BaSe [R3m]
functional: r2SCAN+rVV10
m$_h$* (ab plane): 1.5 m_e
m$_h$* (∥ c): 0.29 m_e

KAgMgCl$_6$ [C2]
functional: r2SCAN+rVV10
hole effective mass at 12° from [10$\bar{1}$]: 2.3 m_e
hole effective mass along [010]: 10 m_e
hole effective mass at 12° from [101]: 23 m_e